We ran PBEsol on MnW$_{3}$Co$_{8}$ in #115 and found that its volume is 11 Å³ per atom.